First-principles data

Sc6Al3InN10 (Amm2) was studied in DFT-r2SCAN (remark: doubtful: the cell and its end members may not have kept one structure), where its energy relative to the composition-weighted average of Sc3In2N5 and Sc3Al2N5 in their I4/mmm forms equals 13.62 meV per atom.